compound & space group & system & method & result \\
\hline
orthorhombic TiVCr$_{2}$N$_{4}$ & Pmmm & 6 GPa & DFT-PBEsol & R at 589 nm 56.70 %; real part of the complex refractive index at 589 nm 2.159; extinction coefficient k at 589 nm 3.156; real part of the complex refractive index at 193 nm 2.297; extinction coefficient k at 193 nm 1.918 \\
monoclinic GaBr$_{2}$ & C2/m & 1.5 GPa & G0W0+BSE & R at 589 nm 13.48 %; real part of the complex refractive index at 589 nm 2.160 \\